Calculated properties

Crystal; Symmetry; Functional; Density [g/cm³]; Decomposition energy (negative if stable) [meV per atom]; Cohesive energy of the solid [eV per atom]
NaSrAlH2F4; No. 143; r2SCAN+rVV10; 3.25; 36; 4.37